PBEsol ΔSCF on r²SCAN+rVV10 geometries run on Ru(0001) surface with a 1/4 ML p(2×2) oxygen adlayer in hcp hollow sites, surface Ru atom (bonded to O and 9 Ru, and to Zn of the adsorbate; 1.2 Å below the adsorbate-free surface's top heavy atom) beside intact adsorbed ZnEt2, 0.57 nm⁻² coverage (remark: its lab check passed, but had no case like this; at best metastable, as a reacted form is lower) finished: binding energy of the Ru 3d5/2 photoemission line (zero at the Fermi level, calibrated using one measured line) = 279.99 eV, ΔEB(Ru 3d5/2) relative to the substrate line = 0.00 eV